First-principles data

1. W at the coincidence interface of Mo(110) with N-terminated WC-type TaN(0001), one solute atom per 1.05 nm², matched at 15:14 surface cells, rotated by 0.4°, TaN strained by 1.4% and -0.7%: r²SCAN (remark: this method missed its lab check; an idealized interface, with no sites tried inside the TaN; may not be fully relaxed; the fracture surfaces are metastable) change in Griffith work of interfacial separation per solute atom (Rice-Wang, negative if embrittling), solute on the TaN fracture surface -0.57 eV, solute-induced change in the work of separation per unit area, with the solute left on the TaN fracture surface -0.09 J/m²
2. the Σ9 (114)[1-10] symmetric tilt grain boundary in bcc W: r²SCAN radius of the largest empty sphere, measured to the nearest atom center 2.22 Å
3. dehydrated amorphous SiO2 surface exposing strained silicon atoms and bearing 1.4 free OH groups per square nanometer, O atom (bonded to H and P; accepting an H bond from O, donating an H bond to O; one of 2 alike) of intact adsorbed BuPO3H2, coverage 0.69 per nm²: r2SCAN+rVV10 (remark: one small patch, and a learned potential made the glass; the surface is metastable, as it has a lower form; at best metastable, as a reacted form is lower) length of the O–H bond 1.04 Å, length of the O–P bond 1.56 Å, H-bond distance as acceptor, measured to the H on the donor O 1.94 Å, H···acceptor distance of the hydrogen bond donated to O 1.52 Å, vertical distance above the highest heavy atom of the adsorbate-free surface 0.5 Å
4. cubic cobalt disilicide (space group Fm-3m), suspended (111)-oriented film, 1.84 nm in thickness,, 18 atomic layers, both faces Si-terminated and cut 0.77 Å above the next Co layer, with 8.2 O atoms/nm² adsorbed in an ordered layer on the top face, 300 K, current along [10-1]: r²SCAN (remark: not checked against measurements) ballistic-limit G/W 17.2 G₀/nm, Sharvin conductance per unit area 0.724 ×10¹⁵ S/m², ratio of ballistic conductance per cross-sectional area to that of the bulk 0.906, σ/σ_bulk (same constant τ) 0.651, G_bal/G_bal,clean along the same crystal direction 0.885
5. gaseous FeCp⁻, quintet, anion of: (cyclopentadienyl)iron: B2GP-PLYP-D3(BJ)//ωB97X-D3(BJ) (remark: the triplet is spin-contaminated, so the true gap may differ much) Eel(S = 1) − Eel(S = 2) 0.34 eV
6. monoclinic HfO2 (space group P21/c), interstitial N next to interstitial N, charge +2, at a 3-fold site of O, C1 symmetry, local vibrational mode: the highest of 4, shared by the defect's N and N: r²SCAN (remark: its lab check passed, but had no case like this) Δω_harm (¹⁴N → ¹⁵N at both defect N sites) -56.3 cm-1
7. non-crystalline Si4O5N2, reaction Si-N + NH3 → Si-NH2 + H-N of one molecule with one Si-N bond, at one 1.71 Å bond picked as typical, with the attacked Si bonded to 4 N, and the leaving N to 3 Si at angles of 113° and 129° to the bond: r2SCAN on r2SCAN+rVV10 geometries (remark: barely checked against measurements; a learned potential made the glass; other bonds change too; probably about 0.2 eV too low, to judge by coupled cluster on molecules; the attacked bond doesn't fully break) ΔE‡ (relative to the separated gas molecule and glass) 2.42 eV
8. excess Ag atom in non-crystalline NbN, relaxed from the largest voids, mean over sites: PBEsol on r2SCAN geometries (remark: the same calculation in r2SCAN missed its lab check; a learned potential made the glass; the glass settled further at some sites; other atoms move most in some hops; some hops don't start from their lowest state; single hops understate the barrier to diffusion) Em of the easiest single hop 2.12 eV, saddle-point energy of the lowest-barrier hop relative to bulk Ag 3.32 eV
9. HMe-amd adsorbed on Si-terminated IrSi(011) (axes b < a < c), HMe-amd: N,N'-dimethylacetamidine: r2SCAN+rVV10//rev-vdW-DF2 (remark: the same calculation in rev-vdW-DF2 missed its lab check) E_ads (negative if bound) -2.53 eV, ΔEf (vs. CH4(g), NH3(g), H2(g)) 2.62 eV
10. gas-phase dissociative ionization e⁻ + ZnEt(CF3) → ZnEt⁺ + CF3 + 2 e⁻: PBE0-D3(BJ)//ωB97X-D3(BJ) (remark: not checked against measurements) thermochemical threshold at 0 K 9.95 eV
11. 4H-SiC (space group P63mc), O on C's site, on the hexagonal site of C, net spin 0 μB at charge +2 and 1 μB at charge +1: HSE (remark: such values missed their lab check) spectral width of the emission at T = 0 K (h⁺ capture, initial q = +1) 0.37 eV
12. Co (space group P63/mmc), cleavage through a sheet of Al on Co sites in the (0001) plane, 4.78 Al per nm² or 1 per 4 primitive cells of the plane, neutral cell, cut between atomic planes 1.98 Å apart: RPBE on rescaled PBEsol geometries (remark: the same calculation in PBEsol missed its lab check) change in relaxed work of separation per Al atom (bulk-to-surface segregation energy, negative if embrittling) -0.45 eV, relative shift of the relaxed separation work from the pure-crystal value -8.7 %